Si-Ge bond-breaking step in wet etching of SiGe (modeled by the SiH(OH)<sub>2</sub>-GeH<sub>3</sub> cluster) by liquid water, 3 additional explicit water molecules, pure water, direct pathway without an adduct, not the lowest path found; LC-ωPBE-D3(BJ)/SMD//B3LYP-D4 (remark: this method missed its lab check; ωB97M-V's barriers for Ge and SiGe are far above those from measured etch rates); ΔG‡ at 25 °C (maximum rise in G from the reactants or any prior minimum): 92.0 kJ/mol
the aqueous cleavage of the Si-Si bond of SiH2F-SiH3 (a cluster model of silicon) by F⁻, 3 further explicit waters, etchant at 1 mol/L, associative path; ωB97M-V/SMD//B3LYP-D4 (remark: this method missed its lab check; rough, as its top isn't a saddle); ΔG‡ at 25 °C (maximum rise in G from the reactants or any prior minimum): 62.6 kJ/mol; common logarithm of the transition-state theory (TST) rate per bond per second in 1 molar etchant at 25 °C: 1.8; log k<sub>2</sub> (Eyring, per bond, k<sub>2</sub> in M⁻¹ s⁻¹, 25 °C, infinite dilution): 2.2
aqueous cleavage of the Si-O bond of Si(OH)2-O in the ring Si(OH)2O(SiH2O)2 (a cluster model of strained SiO2) by water (helped by H3PO4), explicit solvation by 3 further H2O, 1 mol dm⁻³ etchant, by an associative mechanism; PBE0-D3(BJ)/SMD//B3LYP-D4 (remark: this method missed its lab check); ΔG‡ at 25 °C (maximum rise in G from the reactants or any prior minimum): 73.7 kJ/mol; common logarithm of the transition-state theory (TST) rate per bond per second in 1 molar etchant at 25 °C: -0.1
the aqueous cleavage of the Mo-O bond of MoO2(OH)-OMoO2OH (a cluster model of MoO3) by acetic acid, 3 further explicit waters, etchant at 1 mol/L, an alternative to the lowest path found, a path on which the metal first binds the new group; ωB97M-V/SMD//B3LYP-D4 (remark: this method missed its lab check; the metal has fewer neighbors than in many solids, so may react far more easily than its film; the metal may hold too few waters; ωB97M-V's barriers on metals are below measured ones; forms with a further bridge, which can be much lower, were left out); ΔG‡ at 25 °C (maximum rise in G from the reactants or any prior minimum): 67.3 kJ/mol
H<sub>3</sub>O⁺-assisted cleavage of the Si-O bond in the HSQ model cluster SiH(OSiH<sub>3</sub>)<sub>2</sub>-OSiH<sub>3</sub> by aqueous HF, associative route in 1 M pre-associated etchant with 3 extra explicit solvent waters; LC-ωPBE-D3(BJ)/SMD//B3LYP-D4 (remark: this method missed its lab check); ΔG‡ at 25 °C (maximum rise in G from the reactants or any prior minimum): 78.2 kJ/mol; log10 of the Eyring rate constant per bond (s⁻¹) at 25 °C and 1 M preassociated etchant: -0.9
the aqueous cleavage of the Ta-O bond of TaO(OH)2-OTaO(OH)2 (a cluster model of Ta2O5) by H2O2 (keeping its O-O bond), 3 further explicit waters, etchant at 1 mol/L, an alternative to the lowest path found, a path on which the metal first binds the new group; PBE0-D3(BJ)/SMD//B3LYP-D4 (remark: this method missed its lab check; the metal has fewer neighbors than in many solids, so may react far more easily than its film; the metal may hold too few waters; ωB97M-V's barriers on metals are below measured ones; forms with a further bridge, which can be much lower, were left out); ΔG‡ at 25 °C (maximum rise in G from the reactants or any prior minimum): 66.6 kJ/mol
aqueous SiF<sub>3</sub>-OSi(OH)<sub>3</sub> + NH<sub>2</sub>O⁻ reaction (Si–O cleavage, SiO<sub>2</sub> cluster model), 3 extra explicit H2O, [etchant] = 1 M, associative alternative to the lowest pathway found; PBE0-D3(BJ)/SMD//B3LYP-D4 (remark: this method missed its lab check); ΔG‡ at 25 °C (maximum rise in G from the reactants or any prior minimum): 59.7 kJ/mol
Si–H oxidation in Si(SiH<sub>3</sub>)<sub>2</sub>(OH)–H (Si cluster model) by CH3CO3H(aq), stepwise oxidation mechanism, 3 additional explicit waters, etchant concentration 1 mol/L; LC-ωPBE-D3(BJ)/SMD//B3LYP-D4 (remark: this method missed its lab check); ΔG‡ at 25 °C (maximum rise in G from the reactants or any prior minimum): 113.4 kJ/mol; common logarithm of the transition-state theory (TST) rate per bond per second in 1 molar etchant at 25 °C: -7.1
combined attack of HF(aq) and H<sub>3</sub>O⁺(aq) that cleaves the Si–N bond in silicon nitride modeled as the cluster Si(NH<sub>2</sub>)<sub>2</sub>F-NHSiH<sub>3</sub>, 3 additional explicit water molecules, 1 M preassociated etchant, alternative associative pathway, not the lowest path found; r2SCAN-D4/SMD//B3LYP-D4 (remark: this method missed its lab check; ωB97M-V's Si-N barriers are far below those from measured etch rates); ΔG‡ at 25 °C (maximum rise in G from the reactants or any prior minimum): 26.8 kJ/mol
the aqueous cleavage of the Ge-O bond of Ge(OH)3-OGeH3 (a cluster model of GeO2) by HF, 3 further explicit waters, etchant at 1 mol/L, associative path; ωB97M-V/C-PCM//B3LYP-D4 (remark: this method missed its lab check); ΔG‡ at 25 °C (maximum rise in G from the reactants or any prior minimum): 49.4 kJ/mol; common logarithm of the transition-state theory (TST) rate per bond per second in 1 molar etchant at 25 °C: 4.1
Si-O bond-breaking step in wet etching of SiO<sub>2</sub> (modeled by the SiF<sub>3</sub>-OSi(OH)<sub>2</sub>F cluster) by liquid water, 3 additional explicit water molecules, pure water, associative pathway, not the lowest one found; ωB97M-V/SMD//B3LYP-D4 (remark: this method missed its lab check); ΔG‡ at 25 °C (maximum rise in G from the reactants or any prior minimum): 28.3 kJ/mol
HF-facilitated water attack on cluster-modeled SiGe (Si(GeH<sub>3</sub>)(OH)<sub>2</sub>-GeH<sub>3</sub>) with Si-Ge bond rupture in an aqueous medium, 3 additional explicit water molecules, 1 M etchant, direct pathway without adduct formation; ωB97M-V/SMD//B3LYP-D4 (remark: this method missed its lab check; ωB97M-V's barriers for Ge and SiGe are far above those from measured etch rates); ΔG‡ at 25 °C (maximum rise in G from the reactants or any prior minimum): 85.8 kJ/mol; common logarithm of the transition-state theory (TST) rate per bond per second in 1 molar etchant at 25 °C: -2.2; log k<sub>2</sub> (Eyring, per bond, k<sub>2</sub> in M⁻¹ s⁻¹, 25 °C, infinite dilution): -2.2
aqueous SiF<sub>3</sub>-OSi(OH)F<sub>2</sub> + OH⁻ reaction (Si–O cleavage, SiO<sub>2</sub> cluster model), explicit solvation by 3 further H2O, 1 mol dm⁻³ etchant, by an associative mechanism; ωB97M-V/C-PCM//B3LYP-D4 (remark: this method missed its lab check); ΔG‡ at 25 °C (maximum rise in G from the reactants or any prior minimum): 63.7 kJ/mol; common logarithm of the transition-state theory (TST) rate per bond per second in 1 molar etchant at 25 °C: 1.6
breaking of the Si-Ge bond in a cluster model of SiGe, Si(GeH<sub>3</sub>)(OH)<sub>2</sub>-GeH<sub>3</sub>, on reaction with F⁻ in the aqueous phase, explicit solvation by 3 further H2O, 1 mol dm⁻³ etchant, by an associative mechanism; PBE0-D3(BJ)/SMD//B3LYP-D4 (remark: this method missed its lab check; ωB97M-V's barriers for Ge and SiGe are far above those from measured etch rates); ΔG‡ at 25 °C (maximum rise in G from the reactants or any prior minimum): 47.5 kJ/mol; common logarithm of the transition-state theory (TST) rate per bond per second in 1 molar etchant at 25 °C: 4.5
the aqueous cleavage of the B-N bond of B(OH)2-NHSiH3 (a cluster model of SiBN) by HF with H3O⁺, 3 further explicit waters, etchant at 1 mol/L, its parts already together, associative path; DLPNO-CCSD(T)/CBS//B3LYP-D4 plus ωB97M-V/SMD solvation (remark: this method missed its lab check); ΔG‡ at 25 °C (maximum rise in G from the reactants or any prior minimum): 38.2 kJ/mol; log10 of the Eyring rate constant per bond (s⁻¹) at 25 °C and 1 M preassociated etchant: 6.1
the aqueous cleavage of the Si-O bond of Si(OH)2F-OSi(OH)3 (a cluster model of SiO2) by H3PO4, 3 further explicit waters, etchant at 1 mol/L, an alternative to the lowest path found, associative path; LC-ωPBE-D3(BJ)/SMD//B3LYP-D4 (remark: this method missed its lab check); ΔG‡ at 25 °C (maximum rise in G from the reactants or any prior minimum): 59.8 kJ/mol
the aqueous cleavage of the Si-Cl bond of SiH2(SiH3)-Cl (a cluster model of silicon after a halogen's etch) by water (helped by HF), 3 further explicit waters, etchant at 1 mol/L, associative path; ωB97M-V/SMD//B3LYP-D4 (remark: this method missed its lab check; rough, as its top isn't a saddle); ΔG‡ at 25 °C (maximum rise in G from the reactants or any prior minimum): 33.5 kJ/mol; common logarithm of the transition-state theory (TST) rate per bond per second in 1 molar etchant at 25 °C: 6.9; log k<sub>2</sub> (Eyring, per bond, k<sub>2</sub> in M⁻¹ s⁻¹, 25 °C, infinite dilution): 6.9
aqueous-phase scission of the boron–oxygen bond in B(OH)<sub>2</sub>-OB(OH)<sub>2</sub> (a molecular model for B<sub>2</sub>O<sub>3</sub>) by HF, 3 extra explicit H2O, [etchant] = 1 M, associative alternative to the lowest pathway found; ωB97M-V/SMD//B3LYP-D4 (remark: this method missed its lab check); ΔG‡ at 25 °C (maximum rise in G from the reactants or any prior minimum): 56.3 kJ/mol
As-doped oxide etching by HF(aq) (cluster SiF<sub>3</sub>-OAs(OH)<sub>2</sub>, Si-O bond broken), 3 extra explicit H2O, [etchant] = 1 M, associative alternative to the lowest pathway found; r2SCAN-D4/SMD//B3LYP-D4 (remark: this method missed its lab check; a structure keeps a stray imaginary mode); ΔG‡ at 25 °C (maximum rise in G from the reactants or any prior minimum): 33.6 kJ/mol
aqueous Si–N hydrolysis of the Si(NHSiH<sub>3</sub>)F<sub>2</sub>-NHSiH<sub>3</sub> cluster model of SiN_x with water as the attacking species, associative mechanism, in pure water, 3 extra water molecules treated explicitly; ωB97M-V/SMD//B3LYP-D4 (remark: this method missed its lab check; ωB97M-V's Si-N barriers are far below those from measured etch rates); ΔG‡ at 25 °C (maximum rise in G from the reactants or any prior minimum): 33.3 kJ/mol; log10 of the per-bond transition state theory rate in s⁻¹ at 25 °C in pure H2O: 7.0
aqueous cleavage of the Si-O bond of Si(OSi(OH)3)F2-OSi(OH)3 (a cluster model of SiO2) by water, associative mechanism, in pure water, 3 extra water molecules treated explicitly; r2SCAN-D4/SMD//B3LYP-D4 (remark: this method missed its lab check); ΔG‡ at 25 °C (maximum rise in G from the reactants or any prior minimum): 36.8 kJ/mol; log10 of the per-bond transition state theory rate in s⁻¹ at 25 °C in pure H2O: 6.3
breaking of the Si-O bond in a cluster model of SiO<sub>2</sub>, Si(OH)<sub>3</sub>-OSi(OH)<sub>3</sub>, on reaction with F⁻ in the aqueous phase, explicit solvation by 2 further H2O, 1 mol dm⁻³ etchant, by an associative mechanism; ωB97M-V/SMD//B3LYP-D4 (remark: this method missed its lab check); ΔG‡ at 25 °C (maximum rise in G from the reactants or any prior minimum): 55.5 kJ/mol; common logarithm of the transition-state theory (TST) rate per bond per second in 1 molar etchant at 25 °C: 3.1; log k<sub>2</sub> (Eyring, per bond, k<sub>2</sub> in M⁻¹ s⁻¹, 25 °C, infinite dilution): 6.6
aqueous-phase scission of the zirconium–oxygen bond in Zr(OH)<sub>3</sub>-OZr(OH)<sub>3</sub> (a molecular model for ZrO<sub>2</sub>) by HF, 3 extra explicit H2O, [etchant] = 1 M, incoming ligand coordinates to the metal first; LC-ωPBE-D3(BJ)/SMD//B3LYP-D4 (remark: this method missed its lab check; the metal has fewer neighbors than in many solids, so may react far more easily than its film; the metal may hold too few waters; ωB97M-V's barriers on metals are below measured ones; forms with a further bridge, which can be much lower, were left out); ΔG‡ at 25 °C (maximum rise in G from the reactants or any prior minimum): 54.1 kJ/mol; common logarithm of the transition-state theory (TST) rate per bond per second in 1 molar etchant at 25 °C: 3.3
combined attack of H<sub>3</sub>PO<sub>4</sub>(aq) and H<sub>3</sub>O⁺(aq) that cleaves the Si–N bond in silicon nitride modeled as the cluster Si(NH<sub>2</sub>)<sub>3</sub>-N(SiH<sub>3</sub>)<sub>2</sub>, associative route in 1 M pre-associated etchant with 3 extra explicit solvent waters; r2SCAN-D4/SMD//B3LYP-D4 (remark: this method missed its lab check; probably overstates the barrier, as another protonated group would leave first; ωB97M-V's Si-N barriers are far below those from measured etch rates); ΔG‡ at 25 °C (maximum rise in G from the reactants or any prior minimum): 44.8 kJ/mol; log10 of the Eyring rate constant per bond (s⁻¹) at 25 °C and 1 M preassociated etchant: 4.9